At the PET-OMAD-S (machine-learned potential) level, Mo3SiC [Cmcm] (remark: without LO-TO splitting) shows a top optical phonon of 722 cm-1.
At the CHGNet 0.3.0 (machine-learned potential) level, Sr2OsZnO6 [C2/m] (remark: without LO-TO splitting) shows a top optical phonon of 707 cm-1.
At the PET-OMat-S (machine-learned potential) level, Rh3Co2 [Cmmm] (remark: without LO-TO splitting) shows a top optical phonon of 303 cm-1.
At the GFN1-xTB (tight binding) level, Pb3ZnTe4 [R-3m] (remark: without LO-TO splitting) shows a top optical phonon of 165 cm-1.
According to SevenNet-0 (machine-learned potential), CdAl4Sb4S [R3m] (remark: without LO-TO splitting) has a top optical phonon of 404 cm-1.
According to MACE-MPA-0 (machine-learned potential), MnFe3Ga4 [P4/mmm] (remark: without LO-TO splitting) has a top optical phonon of 222 cm-1.
According to MACE-MPA-0 (machine-learned potential), La2Pd2AlInGa4 [Pmm2] (remark: without LO-TO splitting) has a top optical phonon of 260 cm-1.
At the PBEsol level, Ta5Mn4Rh [P4/mmm] (remark: without LO-TO splitting) shows a top optical phonon of 284 cm-1.